r²SCAN+rVV10 run on amorphous SiO2 surface bearing 4.1 Si-CH3 groups per square nanometer, etch step (*O)3Si(CH3) + HF(g) → (*O)2SiF(CH3) + *OH (HF breaking the Si-O back bond), at the Si that starts bonded to O at 1.62, O at 1.64, O at 1.67 and C at 1.85 Å, whose 1.62 Å bond breaks, 1.45 nm² cell (remark: one patch of a glass that a learned potential made; one site of one small amorphous model; charges from the smooth valence density) finished: overall Bader (AIM) charge on the atoms of gas-phase origin at the TS geometry = -0.12 e